Calculations on KLaCo4P4 in P4/mmm (no spin) with r2SCAN yield a formation energy of -0.8 eV/atom.

With r2SCAN, we obtain for MnOs in Pnma a formation energy of 0.0 eV/atom.

With r2SCAN, we obtain for LiNiI3 in R3c a formation energy of -0.7 eV/atom.

Calculations on K2La2ZnS5 in P3m1 with r2SCAN+rVV10 yield a formation energy of -1.9 eV/atom.

Calculations on Lu2HgSe4 in P2/m with r2SCAN+rVV10 yield a formation energy of -1.5 eV/atom.

With PBE, we obtain for aluminum chromium oxide (Al₃CrO₆) in R3 a formation energy of -2.7 eV/atom.

With r2SCAN, we obtain for LiMoSe2 in F-43m a formation energy of -0.9 eV/atom.

With r2SCAN, we obtain for Cd₄OF₆ in P4₂/nmc a formation energy of -2.3 eV/atom.

With r2SCAN, we obtain for barium neodymium zinc oxide (BaNd₂ZnO₅) in I4/mcm a formation energy of -3.0 eV/atom.

Calculations on magnesium hafnium nickel phosphide (MgHfNi₂P₂) in Pmn2₁ with r2SCAN yield a formation energy of -0.9 eV/atom.

Calculations on gallium hafnium selenide (Ga₂HfSe₄) in P3̄m1 with r2SCAN yield a formation energy of -1.1 eV/atom.

Calculations on Co₃Te₂O₁₀ in C2/m with r2SCAN+U+rVV10 yield a formation energy of -1.2 eV/atom.

With r2SCAN, we obtain for r-BS in R-3m a formation energy of -0.5 eV/atom.

Calculations on Ta7Re3Ni6B2 in Amm2 with PBE yield a formation energy of -0.5 eV/atom.

Calculations on Cs₂SiSb₂ in Ibam with r2SCAN+rVV10 yield a formation energy of -0.5 eV/atom.

With PBE, we obtain for TaW₂ intermetallic in Cmcm a formation energy of -0.1 eV/atom.

With r2SCAN+rVV10, we obtain for KH in Fm-3m a formation energy of -0.3 eV/atom. As measured, KH (Fm-3m) has a formation enthalpy of -58 kJ/mol (cubic).

With HSE06, we obtain for FeAl3O6 in R3 a formation energy of -2.8 eV/atom.

With PBE, we obtain for MnRhBe₂ intermetallic in Fm3̄m a formation energy of -0.4 eV/atom.

Calculations on Rb₂NaGaBi₂ intermetallic in Ibam with PBE yield a formation energy of -0.4 eV/atom.

With r2SCAN, we obtain for CsAsTeO₆ in P4₁22 a formation energy of -1.4 eV/atom.

With optB86b-vdW, we obtain for lutetium tin bromide (Lu₂SnBr₈) in P2 a formation energy of -1.5 eV/atom.

Calculations on potassium manganese oxide (K₂MnO₃) in Imma with r2SCAN+U yield a formation energy of -1.8 eV/atom.

With r2SCAN, we obtain for uranium zirconium tantalum carbide (UZr₂TaC₄) in R3m a formation energy of -0.8 eV/atom.

With PBE, we obtain for tetragonal Mn₃Ge a formation energy of -0.1 eV/atom.

Calculations on sodium manganese oxide (Na₃Mn₂O₅) in C2/m with r2SCAN+U yield a formation energy of -2.0 eV/atom.

With PBE, we obtain for Pu2C3-type Y₂C₃ a formation energy of -0.3 eV/atom.

With r2SCAN, we obtain for ZnMgNBr in Pnma a formation energy of -0.9 eV/atom.

Calculations on TiNiSi-type CoMnSi with r2SCAN yield a formation energy of -0.5 eV/atom.

Calculations on iron sulfide (FeS₃) in Im3̄ with PBE yield a formation energy of -0.2 eV/atom.

With r2SCAN, we obtain for zirconium titanium copper hydride (Zr₃Ti₂Cu₃H) in P6₃/mcm a formation energy of -0.2 eV/atom.

With r2SCAN, we obtain for Rb5TlO4 in P21212 a formation energy of -1.2 eV/atom.